Computed values

1. SrSbS4 [P-1], +1.5% biaxial strain in the (001) plane: MACE-MPA-0 (machine-learned potential) total energy per atom referenced to zero strain 0.867 meV per atom, mean in-plane normal stress in the tension-positive convention 0.316 GPa
2. Cu2SiSe3 [Cc], -2.4% biaxial strain in the (010) plane: DFT (PBEsol) cell volume per atom 19.8 Å3/atom